DFT results

Mo2VSi6 (C222) by DFT-LDA → calculated Eg 0.00 eV
monoclinic CKN (Cc, monoclinic) by GW (G0W0@r2SCAN) → calculated Eg 9.53 eV
tetragonal C2Cr2Sr (I4/mmm, tetragonal) by HSE06 hybrid DFT → calculated Eg 0.00 eV
TiCu2Si (P4/mmm) by rev-vdW-DF2 → calculated Eg 0.00 eV
monoclinic Au4BaCa2SrZn4 (C2/m, monoclinic) by DFT (PBEsol) → calculated Eg 0.00 eV
tetragonal AuCuTi4 (P4/mmm, tetragonal), on the lattice of Ti4NiCu by HSE06 hybrid DFT → calculated Eg 0.00 eV
HfWTi2Si4 (Pm) by r2SCAN meta-GGA → calculated Eg 0.00 eV
tetragonal GeTiY (P4/nmm, tetragonal) by HISS → calculated Eg 0.00 eV
BaCa4Cd (P4/mmm), -3% biaxial strain in the (001) plane by r2SCAN+D3(BJ)+SOC → calculated Eg 0.00 eV
In2AsPSe8 (P1) by vdW-DF-cx → calculated Eg 0.23 eV
hexagonal GeSc2Te (P63/mmc, hexagonal), +2.4% uniaxial strain along [11-20] by HSE06 hybrid DFT → calculated Eg 0.00 eV
tetragonal FeV5 (P4/mmm, tetragonal) by TM → calculated Eg 0.00 eV